Computed values

fluorinated bixbyite In2O3(111), with 10.1 F per nm², band of the In-F stretch of F bonded to two In (4 modes per cell), 1.8 nm² per periodic cell by rev-vdW-DF2 (remark: such values missed their lab check in r2SCAN+rVV10; one of several forms of this termination; less sure, as it couples to atoms that were held) -> intensity-weighted centroid of the harmonic frequencies 415 cm-1
single Cu-for-Si substitution 0.6 Å beneath the terminating Ni layer of δ-Ni$_{2}$Si(100), indexed with b < a < c by r2SCAN+rVV10 on rescaled rev-vdW-DF2 geometries (remark: the same calculation in rev-vdW-DF2 missed its lab check on pure metals) -> energy change on moving the impurity to this site from an equivalent site 3.5 Å below the surface 0.41 eV
an O vacancy in amorphous Ga2O3, 180-atom sample no. 2 by HSE06 + transition-state theory with r2SCAN prefactors (remark: a learned potential made the glass; not checked against measurements) -> Arrhenius E$_{a}$ of defect diffusivity D, charge +2, 100–400 °C 1.81 eV, log10 of the Arrhenius prefactor of the diffusivity in cm²/s for charge +2 between 100 and 400 °C -1.6
the gas-phase reaction [BMe2(NMe2)]2 → 2 BMe2(NMe2) by ωB97M(2)//PBE0-D3(BJ) (remark: not checked against measurements) -> heat of dissociation at 298 K 52.1 kJ/mol
SiI adsorbed on the Co/Si-terminated CoSi(100) surface by optB88-vdW//rev-vdW-DF2 (remark: the same calculation in rev-vdW-DF2 missed its lab check; some starts fell apart, so it may be short-lived) -> formation energy referenced to gas-phase SiH$_{4}$, HI and H$_{2}$ -1.92 eV
a-Si$_{3}$N$_{4}$ with 4.3 NH$_{2}$/nm² and 4.3 NH/nm², methoxo(methyl)bis(methylcyclopentadienyl)hafnium adsorbed on a full inhibitor layer of butanal (bound by butanal → C4H8O*; 0.9 per nm²), in-plane cell area 1.16 nm² by ωB97M-V//r2SCAN+rVV10 (remark: not checked against measurements; one patch of a glass that a learned potential made; the slab has a lower form) -> ΔE$_{ads}$ for the molecularly adsorbed state (negative = stable) -1.25 eV
otherwise clean Si(001)-2×1, with one Ge atom just under the site, reaction SiH2* → SiH* + H* (decomposition of an adsorbed fragment; the group's H moves to a surface Si atom that is bonded to its site) bridging neighbouring atoms of two dimers in one row (Si and Si), 2.36 nm² cell by r2SCAN+rVV10 -> zero-point correction to the activation barrier -0.09 eV
O vacancy near the interface of SiO$_{2}$ on the polar faces of GaN, 1.2 Å into the amorphous SiO2 from interface 1, the Ga face, (0001), of GaN against SiO2, total charge +1, reaction: H in the O vacancy → the vacancy + H on a nearby anion by HSE06 + transition-state theory with a kT/h prefactor (remark: one path at one site in one model; not checked against measurements) -> log10(k$_{forward}$ [s⁻¹]), ZPE included, at 125 °C -17.2, log10(k$_{forward}$ [s⁻¹]), ZPE included, at 400 °C -4.7
amorphous In-Ga-Zn oxide (In:Ga:Zn = 5:1:6), O atom (bonded to 2 In and 1 Zn; 2.61 Å from the defect) at an O vacancy holding two H (charge 0; as two H on metals; the missing O was bonded to 3 In; nearest metals In at 2.0 Å, In at 2.4 Å, In at 2.5 Å, In at 2.6 Å and In at 3.1 Å) by r2SCAN (remark: not checked against measurements; a learned potential made the glass; includes a lasting rearrangement of the glass; with the core hole its sign may differ) -> ΔE$_{B}$(O 1s, initial state) with respect to the pristine-film O average -0.37 eV, change in the atom's initial-state O 1s binding energy on introducing the defect 0.10 eV
O vacancy with added Cl near the amorphous Al$_{2}$O$_{3}$/amorphous InGaZnO$_{4}$ interface, depth in a-InGaZnO$_{4}$ = 0.2 Å, relative to interface 1 by r2SCAN (remark: one site in one model; shallow levels aren't counted) -> stable defect charge from VBM to CBM of amorphous InGaZnO$_{4}$ 1 e
titanium nitride (TiN) [Fm$\bar{3}$m], solute Li atoms, chemical-potential range limited by precipitation of the pure elements or by vacancies forming spontaneously, without other compounds as competing phases by PBEsol on r2SCAN geometries (remark: the same calculation in r2SCAN missed its lab check) -> equilibrium activation energy Q for diffusion via Ti vacancies in the Ti-rich limit, measured from its lowest-energy site 6.04 eV, equilibrium activation energy Q for diffusion via Ti vacancies in the N-rich limit, measured from its lowest-energy site 3.50 eV
clean (0001) facet of Ru, reaction [CH3O3S]* + Hf(NMe2)4 → NMe2* + [CH3O3S]Hf(NMe2)3* (Hf(NMe2)4 = tetrakis(dimethylamido)hafnium) at a full inhibitor layer of methanesulfonic acid (bound by MeSO3H → CH3SO3* + ½ H2; 5.7 per nm²), less one molecule per cell,, 1.57 nm² supercell, gas pressure 10 Pa by transition-state theory on rev-vdW-DF2//r2SCAN+rVV10 (remark: not checked against measurements; a chelated product may be lower; with estimated vibrations) -> log10 of net reaction events per site per second at 150 °C, disregarding competing reactions -19.4, log10 of net reaction events per site per second at 250 °C, disregarding competing reactions -17.0, log10 of net reaction events per site per second at 350 °C, disregarding competing reactions -15.3
Pt (single atom) / free-standing 1L h-BN with tetravacancy (1 N + 3 adjacent atoms missing) by HSE06+rVV10 on r2SCAN+rVV10 geometries (remark: the same calculation in r2SCAN+rVV10 missed its lab check) -> maximum binding energy over all sites, relative to the free atom (positive = bound) 7.23 eV, energy relative to an adatom on the pristine sheet at its deepest site -5.68 eV
Ga-substituted SiGe (F-43m, 3.12% Ga occupancy on the Ge site, 7.3×10²⁰ cm⁻³), long-range-ordered alloy, regularly spaced neutral dopants, constrained to the pristine r2SCAN cell, no SO coupling by r2SCAN (remark: not checked against measurements) -> depth of the Fermi level below the VBM 0.289 eV, E$_{C}$ − E$_{F}$ 1.015 eV
germanium-I, interstitial W atom by r2SCAN -> Bader charge of the W atom in charge state +1 0.44 e, Bader charge of the W atom in charge state 0 0.43 e
As + Xe system (two neutral atoms in free space), lowest state found, E(AB) − E(A) − E(B) by scalar-relativistic LDA (remark: not checked against measurements) -> V(r = 0.7 Å) 866.1 eV, V(r = 0.8 Å) 527.0 eV, V(r = 0.9 Å) 326.9 eV, V(r = 1 Å) 210.6 eV, V(r = 1.1 Å) 140.5 eV, V(r = 1.2 Å) 95.71 eV
the gas-phase ligand exchange GaF3 + AlI3 → GaF2I + AlFI2 by collision theory for hard spheres 5 Å across (remark: not checked against measurements; no saddle was found, and the real rate may be far lower; the pair may be trapped as a complex) -> common logarithm of an upper bound on the second-order rate coefficient in cm³ molecule⁻¹ s⁻¹ at 100 °C in the infinite-pressure limit -9.6, common logarithm of an upper bound on the second-order rate coefficient in cm³ molecule⁻¹ s⁻¹ at 200 °C in the infinite-pressure limit -9.6, common logarithm of an upper bound on the second-order rate coefficient in cm³ molecule⁻¹ s⁻¹ at 300 °C in the infinite-pressure limit -9.6, common logarithm of an upper bound on the second-order rate coefficient in cm³ molecule⁻¹ s⁻¹ at 400 °C in the infinite-pressure limit -9.5
O interstitial in amorphous In-Ga-Zn-O (In:Ga:Zn = 1:1:2), at a site where it rests at charge 0 as a peroxide ion, with O bonded to Ga at 1.89 Å, Ga at 1.97 Å, and O bonded to Zn at 2.10 Å, In at 2.14 Å, Fermi level at the conduction band minimum, against ½O2 by HISS (remark: a learned potential made the glass; not checked against measurements, and a related check on crystals missed; one site in one model) -> formation energy at charge 0 1.04 eV
gas-phase DEA channel Pt(CO)$_{2}$(NH$_{3}$) + e⁻ → Pt(CO)(NH$_{3}$)⁻ + CO by PBE0-D3(BJ)//ωB97X-D3(BJ) (remark: not checked against measurements) -> thermochemical threshold at 0 K 0.30 eV
gaseous In(NMe2)3⁻, doublet, anion of: tris(dimethylamido)indium by ωB97X-D3(BJ) -> net atomic charge of indium in the Hirshfeld scheme 0.31 e, charge per NMe2 ligand (Hirshfeld) -0.44 e, unpaired spin population on indium from Hirshfeld analysis 0.63, integrated Hirshfeld spin density on each dimethylamido ligand 0.13
monoclinic hafnium oxide [P2$_{1}$/c], La substituting for Hf, charge +1, spin 1, about C1 symmetry, nucleus: O with 3 Hf at 2.08 to 2.25 Å and 1 O at 2.29 Å, 2.29 Å from the atom with the most spin by HSE06 (remark: a lower, rearranged state exists) -> ¹⁷O hyperfine coupling (A$_{xx}$ + A$_{yy}$ + A$_{zz}$)/3 -27.1 MHz, ¹⁷O axial hyperfine parameter b with A∥ = a + 2b -34.1 MHz, ¹⁷O NQCC -6.97 MHz, quadrupolar asymmetry parameter η$_{Q}$ 0.24, N↑ − N↓ in the atom's Voronoi cell 0.425 electrons, local s-channel spin population (PAW-sphere projection) 0.010 electrons
reaction Ir(acac)(CO)* → Ir(CO)* + acac* on Al/Ir-terminated IrAl(110), acac: acetylacetonate by rev-vdW-DF2 (remark: the barrier may be far too high, as the path may not begin at the reactant's lowest pose) -> stretched Ir-O bond length in the TS geometry (bond breaking) 3.54 Å, magnitude of the TS imaginary frequency with the slab atoms held fixed 43 cm-1, net Bader charge of the adsorbate at the transition state -1.57 e, zero-point energy correction to the forward activation energy -0.05 eV
aqueous reaction between the OH⁻ anion and SiH$_{2}$F-H that breaks the Si–H bond, 1 M etchant, 3 more waters treated explicitly, associative channel by r2SCAN-D4/SMD//B3LYP-D4 (remark: this method missed its lab check) -> free energy of the pre-reaction complex with respect to the isolated reactants at 25 °C 31.3 kJ/mol, ΔG(INT) vs. separated reactants (adduct, 25 °C) -18.2 kJ/mol, ΔG(separated reactants → TS2) at 25 °C (2 H transfers with Si–H bond breaking) 18.5 kJ/mol, ΔG$_{PC}$ relative to isolated reactants (T = 25 °C) -106.3 kJ/mol
Mo(111)/wz-AlN(0001)/Mo(111) heterostructure under short-circuit conditions, 8 cation layers thick, bcc Mo strained to match the film, abrupt interfaces, single domain by TASK on r2SCAN+rVV10 geometries (remark: the same calculation in HSE06 missed its lab check; an electrode reconstructed) -> electron Schottky barrier height with polarization pointing away from the interface 3.63 eV, φ$_{Bn}$ at the interface where P points from the film into the electrode 3.62 eV, p-type Schottky barrier with polarisation pointing away from the interface 2.38 eV, φ$_{Bp}$ at the interface where P points from the film into the electrode 2.39 eV
wurtzite AlN with Sc on 20.8% of the cation sites, stress-free, one quasi-random Al38Sc10N48 cell by r2SCAN+rVV10 -> density ρ 3.351 g/cc, effective polar-mode frequency perpendicular to the c-axis 635 cm-1, c-axis effective polar phonon wavenumber 537 cm-1
O interstitial in an amorphous In-Zn mixed oxide (In:Zn = 1:3 by moles of metal), at a site where it rests at charge 0 as a peroxide ion, with O bonded to Zn at 1.98 Å, In at 2.13 Å, and O bonded to Zn at 1.95 Å, Zn at 2.16 Å, Zn at 2.19 Å by r2SCAN (remark: a learned potential made the glass; not checked against measurements, and a related check on crystals missed; the RPA puts such levels lower in energy; one site in one model) -> (−2/0) defect level below the bottom of the conduction band 0.63 eV
methylated amorphous SiO2 (a model of SiOCH), with 2.8 Si-CH3 and 1.4 OH per nm², reaction O-H* + SiH3Cl → O-SiH2Cl* + H2, 1.45 nm² cell, gas at 10 Pa by transition-state theory on optB88-vdW//r2SCAN+rVV10 (remark: r2SCAN+rVV10 missed its lab check on sticking probabilities; one patch of a glass that a learned potential made; the slab may have a lower form; with estimated vibrations) -> log10 of net reaction events per site per second at 150 °C, disregarding competing reactions -11.6, log10 of net reaction events per site per second at 250 °C, disregarding competing reactions -9.3, log10 of net reaction events per site per second at 350 °C, disregarding competing reactions -7.7, log10 of net reaction events per site per second at 450 °C, disregarding competing reactions -6.6
tantalum hemicarbide (Ta$_{2}$C) [P$\bar{3}$m1], Al diffusion via vacancies, replacing tantalum, with a tantalum-site vacancy as its partner by RPBE on r2SCAN geometries (remark: the same calculation in r2SCAN missed its lab check) -> Q at fixed vacancy concentration 2.75 eV
amorphous indium gallium oxide with an atomic In:Ga ratio of 1:2, O atom (bonded to 2 In and 2 Ga; 3.49 Å from the defect) at interstitial H (charge -1; as a hydroxyl; nearest metals Ga at 2.5 Å, In at 2.6 Å, Ga at 2.7 Å, In at 2.7 Å and In at 3.5 Å) by LAK on r2SCAN geometries (remark: such values missed their lab check; a learned potential made the glass; metals trap two of the electrons, and in HSE06 such forms are almost never as stable as charge +1; includes a lasting rearrangement of the glass) -> nuclear quadrupole coupling constant C_Q of ¹⁷O -2.03 MHz
the gas-phase dissociation IrH2F2 → IrH2F + F by r2SCAN-D4//ωB97X-D3(BJ) (remark: not checked against measurements) -> energy required to break the bond at T = 0 K 4.37 eV
interstitial C in a stack of monoclinic ZrO$_{2}$(010) between TiN(001) electrodes with 5.5 extra O per nm², 1.3 Å from the outermost electrode layer at interface 1, areal density 9.2×10¹³ cm⁻² by HSE06 (remark: one site in one model; another form of the defect shifts it differently; only its sign was checked against measurements) -> ΔSBH for electrons (positive = increase in effective work function) -0.22 eV
gas-phase dissociation SiMe2(NH2)2⁺ → SiMe(NH2)2 + CH3⁺ by ωB97M-V//ωB97X-D3(BJ) (remark: not checked against measurements) -> ΔE of dissociation at 0 K 5.29 eV